First-principles data

DFT-PBE predicts that tetragonal perovskite strontium zirconium trioxide (-1.6% uniaxial strain along [001]) has a unit-cell parameter a of 5.842 angstrom, a c lattice constant of 8.269 angstrom, a theoretical density of 5.340 g/cc, a nearest-neighbor distance averaged over all atoms of 2.197 angstrom, a smallest first-neighbour distance of strontium of 2.619 angstrom and a maximum distance from Sr to its first-shell neighbors of 2.921 angstrom. Experimentally, unstrained SrZrO3 (tetragonal perovskite, I4/mcm) has a density of 5.3 g/cm³ (1173 K, theoretical density). Experimentally, unstrained SrZrO3 (tetragonal, I4/mcm) has a = 5.85, c = 8.295 Å (high-temperature form, above 900 C).